{"compound": "3R-MoS2", "space_group": "R3m", "system": "interstitial Mn", "method": "r2SCAN+rVV10", "r_min(Mn–S), charge state q = +2 [Å]": 2.41, "r_min(Mn–S), charge state q = +1 [Å]": 2.37, "r_min(Mn–S), charge state q = -1 [Å]": 2.19}
{"compound": "WS2", "space_group": "#194", "system": "2H polytype, pure shear stress on the (0001) plane in the [2-1-10] direction", "method": "optB88-vdW", "Cauchy shear stress at 7.9% shear strain [GPa]": 0.55, "Cauchy shear stress at 8.8% shear strain [GPa]": 0.52, "Cauchy shear stress at 10.5% shear strain [GPa]": 0.43}
{"compound": "a-In-W-O (In:W = 5:1) containing an H_i defect", "method": "HSE06 hybrid DFT", "remark": "a learned potential made the glass; not checked against measurements; the RPA puts such levels lower in energy; single trapped electrons weren't searched, and may be lower in hybrids", "inter-sample SD of the (+1/-1) defect transition level from each charge state's minimum-energy site (non-hydride configurations excluded at q = -1) [eV]": 0.08, "std. dev. over samples of the +1/-1 transition energy level, most stable site for each charge [eV]": 0.12}
{"compound": "4H-SiC", "space_group": "#186", "system": "S-C pair (S_C–C_i), k-type C site, M = 1 μB (q = +3), M = 0 μB (q = +2), metastable structure at q = +2", "method": "HISS", "remark": "the pair isn't bound at some charges; such values missed their lab check", "relaxation energy in charge state +3, from the equilibrium geometry of charge state +2 [eV]": 0.88, "Huang–Rhys factor on the q = +3 potential energy surface, starting from the q = +2 structure": 22, "ħω_eff, charge state q = +3, along the +3/+2 configuration coordinate [meV]": 38, "relaxation energy in charge state +2, from the equilibrium geometry of charge state +3 [eV]": 0.67, "Huang–Rhys factor on the q = +2 potential energy surface, starting from the q = +3 structure": 12, "ħω_eff, charge state q = +2, along the +3/+2 configuration coordinate [meV]": 50}
{"compound": "amorphous oxide with a metal composition of In:Ga:Zn = 2:3:1", "system": "H atom (neighbours Ga at 1.82 Å (which has 4 O), In at 1.87 Å (5 O); nearest O at 2.50 and 2.65 Å) at an O vacancy holding one H (charge 0; as H on metal; the missing O was bonded to 1 In and 2 Ga; nearest metals Ga at 1.7 Å, In at 2.2 Å, Ga at 2.4 Å, Ga at 3.4 Å and Ga at 3.8 Å)", "method": "r2SCAN meta-GGA", "remark": "a learned potential made the glass; this form is never the stable one in HSE06", "s-like net spin within the atom's PAW radius [electrons]": 0.005}
{"compound": "Si(001)-(2×1) surface terminated with hydrogen except at the reaction site", "system": "band of the Ge-C stretch of CH3 bonded to Ge (one mode per cell) at the reacting site after the step SiH3CH3(g) → SiH3* + CH3* (at the two atoms of one dimer (bare Ge and bare Ge)), lateral cell size 2.4 nm²", "method": "r2SCAN+rVV10", "remark": "not checked against measurements; the product may have lower forms", "infrared intensity I⊥ (per cell, field perpendicular to the surface plane) [km/mol]": 2.2}
{"compound": "zinc-blende InP", "space_group": "F-43m", "system": "Sn on In's site next to a vacancy of P, charge +2, atom: P with 3 In at 2.57 to 2.59 Å and 1 Sn at 2.61 Å, 2.6 Å from the defect", "method": "r2SCAN ΔSCF", "remark": "such values missed their lab check, which had only other elements; one k-point can split like atoms by about 0.3 eV", "P 2p binding energy shift with respect to the pristine bulk [eV]": 0.48, "P 2p initial-state CLS vs. defect-free bulk [eV]": 0.55, "core-hole screening component of the phosphorus 2p XPS chemical shift vs. the defect-free crystal [eV]": -0.07}
{"compound": "amorphous oxide with a metal composition of In:Ga:Zn = 1:4:1", "system": "O atom (neighbours In at 2.08 Å (which has 5 O), In at 2.12 Å (5 O), In at 2.12 Å (6 O); 2.32 Å from the defect) at an O vacancy (charge +2; the missing O was bonded to 3 In and 1 Ga; nearest metals In at 2.4 Å, In at 2.5 Å, In at 2.5 Å, Ga at 2.5 Å and Ga at 3.2 Å), 1 eV smearing, energy calibration from the experimental ZnO peak position", "method": "r2SCAN with half a core hole", "remark": "such values missed their lab check; a learned potential made the glass; includes a lasting rearrangement of the glass", "E_onset (O K-edge, σ = 0.25 Mb) [eV]": 531.55, "E_centroid (O K-edge XAS, 528–548 eV) [eV]": 538.14, "O K-edge XANES peak energy (peak 1 of 2) [eV]": 533.1, "O K-edge photoabsorption peak location (no. 2 of 2) [eV]": 539.0}